Computed values

With a mean-field microkinetic model on r2SCAN+rVV10//rev-vdW-DF2 (worse than guessing on published processes), we obtain for Ir thermal ALD on Ir(111) with a CpIr(CO)2–HI–H2 pulse sequence (doses: 10 Pa for 2 s then 100 Pa for 10 s then 100 Pa for 10 s, with 5 s purges) (remark: this model missed its lab check; the precursor already loosens a ligand as it lands; the model has no sink for the precursor's carbon, so any that stays limits growth; no sign that the precursor is stable; the window has gaps) a maximum deposition temperature within the ALD window, scanned from 50 to 400 °C of 400 °C.